When O incorporated on the N sublattice adjacent to Hf incorporated on the Al sublattice (O$_\text{N}$–Hf$_\text{Al}$) in wurtzite AlN (#186) (charge state -2) is calculated with DFT (r2SCAN) (remark: such values missed their lab check, which had only other elements), the Al 2p binding energy shift relative to defect-free bulk in the initial-state approximation (single atom 4.7 Å from the defect centre) is -1.20 eV.

We ran DFT (r2SCAN) on Sr incorporated on the La sublattice adjacent to N incorporated on the O sublattice (Sr$_\text{La}$–N$_\text{O}$) in rhombohedral LaAlO$_3$ (#167) (charge state +2) (remark: such values missed their lab check, which had only other elements) and found that its Al 2p binding energy shift relative to defect-free bulk in the initial-state approximation (single atom 2.3 Å from the defect centre) is 0.09 eV, its Al 2p binding energy shift relative to defect-free bulk in the initial-state approximation (single atom 2.7 Å from the defect centre) is 0.31 eV and its La 3d binding energy shift relative to defect-free bulk in the initial-state approximation (single atom 2.9 Å from the defect centre) is -0.47 eV.

When Be on Al's site in zinc-blende AlAs (F-43m) (charge -1) is calculated with DFT (r2SCAN) (remark: such values missed their lab check, which had only other elements; one k-point can split like atoms by about 0.3 eV), the average change in aluminum 2p binding energy from its perfect-crystal value for 3 atoms 3.9 Å from the defect center (initial-state approximation) is -0.35 eV and the average change in aluminum 2p binding energy from its perfect-crystal value for 9 atoms 4.0 Å from the defect center (initial-state approximation) is -0.35 eV.

When Zn incorporated on the Al sublattice adjacent to La incorporated on the Al sublattice (Zn$_\text{Al}$–La$_\text{Al}$) in sapphire (Al$_2$O$_3$) (charge state -1) is calculated with DFT (r2SCAN) (remark: such values missed their lab check, which had only other elements), the Al 2p binding energy shift relative to defect-free bulk in the initial-state approximation (single atom 2.4 Å from the defect centre) is -0.64 eV and the Al 2p binding energy shift relative to defect-free bulk in the initial-state approximation (single atom 4.1 Å from the defect centre) is -0.60 eV.